Calculated properties

HSE06 hybrid DFT run on Cu3O2F2 (P21/c), (010) surface, 6.0 Å film (remark: doubtful: two programs disagree under PBEsol) finished: largest spin moment on one atom = 0.764 μB
DFT-LDA run on Rb2FeH4 (I4/mmm) finished: largest spin moment on one atom = 1.977 μB
HSE06 hybrid DFT run on AgCo₄MnSe₃Te₅ (Cm, monoclinic) finished: largest spin moment on one atom = 4.266 μB
TASK run on MnSe₄Y₂ (Fd-3m, cubic) finished: largest spin moment on one atom = 4.564 μB
DFT-LDA run on Cl₄CrCs₂I₂In (I4/mmm, tetragonal) finished: largest spin moment on one atom = 3.236 μB
rMS-RPBEl run on AsCs₆Fe₆Li₆S₁₁ (P1, triclinic) finished: largest spin moment on one atom = 3.364 μB
HSEsol run on Li₂N₂U(11-20) slab (P-3m1, trigonal), 3.4 Å thick finished: largest spin moment on one atom = 1.250 μB
HSE12s run on RuTi₃Zn₂, (101)-oriented film, roughly 9 Å in thickness, a {310} face of the cubic parent, outermost titanium substituted with zirconium (remark: doubtful) finished: largest spin moment on one atom = 1.289 μB
HSE06 hybrid DFT run on Ca₂MnO₄(010) slab (Pbam, orthorhombic), 9.2 Å thick finished: largest spin moment on one atom = 2.809 μB
LDA+U run on C₂N₂NiSSe (Cm, monoclinic) finished: largest spin moment on one atom = 1.402 μB
r²SCAN+D3(BJ) run on hexagonal In₂S₄Zn (P-3m1, trigonal), Pb_In center (6-fold site), substituted fraction x = 1/12 finished: largest spin moment on one atom = 0.175 μB
PBEsol+SOC run on Rb2LiCrBr6 (P-3m1) finished: largest spin moment on one atom = 2.912 μB, largest orbital moment on one atom, in size = 0.022 μB
PBE0 run on KO₆RbU₂ (Fm-3m, cubic) finished: largest spin moment on one atom = 1.068 μB
r²SCAN+D3(BJ) run on CuGeO₃(010) slab (P2₁/c, monoclinic), 13.5 Å thick finished: largest spin moment on one atom = 0.690 μB
PBEsol+D3(BJ) run on Hg3Zn12S3As2Se10 (Cm), middle pair finished: largest spin moment on one atom = 0.000 μB
HSE12 run on Mn₈N, (111)-oriented film, ~8 Å thick finished: largest spin moment on one atom = 3.997 μB
HSE06 hybrid DFT run on double perovskite CoO₆Sr₂W(100) slab (I4/m, tetragonal), 11.0 Å thick (remark: not the ground state) finished: largest spin moment on one atom = 2.625 μB
HSE12s run on Hf₄Se, (100)-oriented film, thickness ~8 Å, Ti replacing the outermost Hf atoms finished: largest spin moment on one atom = 1.424 μB
r2SCAN meta-GGA run on F₄NaV (P2₁/c, monoclinic) finished: largest spin moment on one atom = 1.610 μB
vdW-DF2 run on BrHIY, neutral Vac_Br center in a sheet, supercell size: 36 atoms (remark: doubtful: differences from other cells or methods may come from unequal k-meshes, smearings or other settings) finished: largest spin moment on one atom = 0.139 μB
DFT (PBEsol) run on CrF₆MgRb(11-20) slab (P312, trigonal), 10.5 Å thick finished: largest spin moment on one atom = 2.503 μB
r²SCAN+rVV10 run on F₆HfMn (Fm-3m, cubic) finished: largest spin moment on one atom = 4.449 μB
HISS run on rutile MoO₂ finished: largest spin moment on one atom = 1.369 μB
DFT (PBEsol) run on RbCrCl3 (P-1) (remark: not the ground state; doubtful: it relaxed to a cell whose proportions differ from the given one's by over 8%) finished: largest spin moment on one atom = 3.470 μB
HSE06 hybrid DFT run on BaEu₂NiO₅ (Immm, orthorhombic) finished: largest spin moment on one atom = 5.977 μB
HSE06 hybrid DFT run on HfMoO₄ (Cmmm, orthorhombic) finished: largest spin moment on one atom = 1.823 μB
HSE06 hybrid DFT run on GdKTe₂ (R-3m, rhombohedral) finished: largest spin moment on one atom = 7.062 μB
HSE06 hybrid DFT run on CrF₇Na₂Pd (Imma, orthorhombic) finished: largest spin moment on one atom = 2.345 μB
r2SCAN meta-GGA run on BaIrSbO6 (P312), (11-20) surface, 8.0 Å film finished: largest spin moment on one atom = 0.484 μB
HSE06 hybrid DFT run on Cs2RuCl6 (Fm-3m), (110) surface, 14.3 Å film finished: largest spin moment on one atom = 1.552 μB
HISS run on Ag₂CrF₈Ga(010) slab (Cmmm, orthorhombic), 3.8 Å thick finished: largest spin moment on one atom = 2.593 μB
HISS run on Ba3Ni2O6 (I4/mmm) finished: largest spin moment on one atom = 1.345 μB